With TPSS, we obtain for orthorhombic InVO<sub>4</sub> a calculated smallest direct gap of 3.248 eV.